r2SCAN+rVV10 run on AgGaP₂S₆ [C2] finished: bulk modulus = 35 GPa